First-principles data

formula	space group	system	method	hydrolysis energy (forming H$_2$Te) [eV per H₂O]
BaEr2Te4	Pnma	anion: Te	r²SCAN+rVV10	-0.73